First-principles data

tetragonal samarium copper silicide SmCu2Si2 (I4/mmm)
functional: DFT-r2SCAN
⟨q$_{Bader}$⟩(Sm): 1.55 e
⟨q$_{Bader}$⟩(Cu): -0.30 e
⟨q$_{Bader}$⟩(Si): -0.47 e

TmAlSi (Cmcm)
functional: DFT-r2SCAN
⟨q$_{Bader}$⟩(Tm): 1.46 e
⟨q$_{Bader}$⟩(Al): 0.86 e
⟨q$_{Bader}$⟩(Si): -2.33 e